Q: What does LC-ωPBE-D3(BJ)/SMD//B3LYP-D4 give for the scission by HF(aq) with CH3COOH(aq) of the Si–N bond in the SiF3-N(SiH3)2 cluster model of SiN_x (3 further explicit waters, etchant at 1 mol/L, its parts already together, associative path) (remark: this method missed its lab check; the change with temperature is unreliable; ωB97M-V's Si-N barriers are far below those from measured etch rates)?
A: The log10 of the Eyring rate per bond in s⁻¹ (80 °C, 1 mol/L of preassociated etchant) is 6.9.

Q: What does LC-ωPBE-D3(BJ)/SMD//B3LYP-D4 give for Si nitride Si-N scission by HF (Si(OH)F2-NHSiH3 cluster, aqueous phase) (3 further explicit waters, etchant at 1 mol/L, associative path) (remark: this method missed its lab check; the change with temperature is unreliable; ωB97M-V's Si-N barriers are far below those from measured etch rates)?
A: The log10 of the Eyring rate per bond in s⁻¹ (80 °C, 1 mol/L of etchant) is 5.9.

Task: estimate the DLPNO-CCSD(T)/CBS//B3LYP-D4 plus ωB97M-V/SMD solvation result for the aqueous cleavage of the Si-O bond of Si(OH)F2-OH by OH⁻ (3 further explicit waters, etchant at 1 mol/L, associative path) (remark: this method missed its lab check; the change with temperature is unreliable).
Answer: log10 of the Eyring rate per bond in s⁻¹ (80 °C, 1 mol/L of etchant) 1.2

Task: estimate the PBE0-D3(BJ)/SMD//B3LYP-D4 result for the aqueous Ti(OH)2F-OTi(OH)3 + OH⁻ reaction (Ti–O cleavage, TiO2 cluster model) (3 further explicit waters, etchant at 1 mol/L, hydrolysis) (remark: this method missed its lab check; the change with temperature is unreliable; the metal has fewer neighbors than in many solids, so may react far more easily than its film; the metal may hold too few waters; ωB97M-V's barriers on metals are below measured ones; forms with a further bridge, which can be much lower, were left out).
Answer: log10 of the Eyring rate per bond in s⁻¹ (80 °C, 1 mol/L of etchant) 5.7

Task: estimate the PBE0-D3(BJ)/SMD//B3LYP-D4 result for the aqueous cleavage of the Ti-N bond of Ti(OOH)(OH)2-NHTi(OH)3 (a cluster model of titanium nitride in peroxide) by HF with H3O⁺ (3 further explicit waters, etchant at 1 mol/L, its parts already together, a path on which the metal first binds the new group) (remark: this method missed its lab check; the change with temperature is unreliable; rough, as its top isn't a saddle; the metal has fewer neighbors than in many solids, so may react far more easily than its film; the metal may hold too few waters; ωB97M-V's barriers on metals are below measured ones; forms with a further bridge, which can be much lower, were left out).
Answer: log10 of the Eyring rate per bond in s⁻¹ (80 °C, 1 mol/L of preassociated etchant) 9.5

Task: estimate the r2SCAN-D4/SMD//B3LYP-D4 result for the aqueous cleavage of the Si-N bond of Si(NH2)F2-N(SiH3)2 (a cluster model of silicon nitride) by water (helped by H3PO4) (3 further explicit waters, etchant at 1 mol/L, associative path) (remark: this method missed its lab check; the change with temperature is unreliable; probably overstates the barrier, as another protonated group would leave first; ωB97M-V's Si-N barriers are far below those from measured etch rates).
Answer: log10 of the Eyring rate per bond in s⁻¹ (80 °C, 1 mol/L of etchant) 5.1 and log10 of the Eyring rate per bond in s⁻¹ (160 °C, 1 mol/L of etchant) 5.5

Q: What does ωB97M-V/C-PCM//B3LYP-D4 give for Ge–Si bond oxidation by peracetic acid in water (GeH3–SiH3 cluster model of SiGe) (3 further explicit waters, etchant at 1 mol/L, one-step oxidation) (remark: this method missed its lab check; the change with temperature is unreliable; ωB97M-V's barriers for Ge and SiGe are far above those from measured etch rates)?
A: The log10 of the Eyring rate per bond in s⁻¹ (80 °C, 1 mol/L of etchant) is -7.6.

Q: What does ωB97M-V/C-PCM//B3LYP-D4 give for the rupture of the Si–N bond of Si(OH)3-NH2 (a molecular model of silicon nitride) by a water molecule aided by the H2PO4⁻ anion under aqueous conditions (3 further explicit waters, etchant at 1 mol/L, associative path) (remark: this method missed its lab check; the change with temperature is unreliable; ωB97M-V's Si-N barriers are far below those from measured etch rates)?
A: The log10 of the Eyring rate per bond in s⁻¹ (80 °C, 1 mol/L of etchant) is 7.1 and the log10 of the Eyring rate per bond in s⁻¹ (160 °C, 1 mol/L of etchant) is 6.3.

Q: What does ωB97M-V/C-PCM//B3LYP-D4 give for Si–C bond scission in SiF3-CH3, a molecular model of low-k organosilicate glass, via acidic hydrolysis with H3O⁺ in water (1 further explicit water, etchant at 1 mol/L, associative path) (remark: this method missed its lab check; the change with temperature is unreliable; with so few waters the separated reactants lie too high, so the etchant seems too reactive)?
A: The log10 of the Eyring rate per bond in s⁻¹ (80 °C, 1 mol/L of etchant) is -18.9 and the log10 of the Eyring rate per bond in s⁻¹ (160 °C, 1 mol/L of etchant) is -14.4.

Task: estimate the ωB97M-V/C-PCM//B3LYP-D4 result for the aqueous cleavage of the Ti-O bond of Ti(OH)3-OTi(OH)3 (a cluster model of TiO2) by water (3 further explicit waters, in pure water, hydrolysis) (remark: this method missed its lab check; the change with temperature is unreliable; the metal has fewer neighbors than in many solids, so may react far more easily than its film; the metal may hold too few waters; ωB97M-V's barriers on metals are below measured ones; forms with a further bridge, which can be much lower, were left out).
Answer: log10 of the Eyring rate per bond in s⁻¹ (80 °C, in pure water) 5.4 and log10 of the Eyring rate per bond in s⁻¹ (160 °C, in pure water) 5.0

Task: estimate the LC-ωPBE-D3(BJ)/SMD//B3LYP-D4 result for the aqueous oxidation of the Ga-Sb bond of GaCl2(H2O)-SbH2 (a cluster model of GaSb) by Br2 (3 further explicit waters, etchant at 1 mol/L, multistep oxidation) (remark: this method missed its lab check; the change with temperature is unreliable; rough, as its top isn't a saddle; B3LYP-D4 and ωB97M-V disagree, so the saddle may be misplaced; the metal has fewer neighbors than in many solids, so may react far more easily than its film; the metal may hold too few waters; ωB97M-V's barriers on metals are below measured ones).
Answer: log10 of the Eyring rate per bond in s⁻¹ (80 °C, 1 mol/L of etchant) 7.5

Task: estimate the r2SCAN-D4/SMD//B3LYP-D4 result for HF-mediated Si–N bond breaking with H3O⁺ participation in the Si(NH2)3-NHSi(NH2)3 cluster model of SiN_x in aqueous media (3 further explicit waters, etchant at 1 mol/L, its parts already together, associative path) (remark: this method missed its lab check; the change with temperature is unreliable; probably overstates the barrier, as another protonated group would leave first; ωB97M-V's Si-N barriers are far below those from measured etch rates).
Answer: log10 of the Eyring rate per bond in s⁻¹ (80 °C, 1 mol/L of preassociated etchant) 5.0